Computed values

Ba2 Ni1 O6 Ta1 (Fm-3m, no. 225) was studied in r2SCAN+U, where its elastic constant C11 equals 193 GPa, its elastic constant C12 equals 108 GPa and its elastic constant C44 equals 98.3 GPa.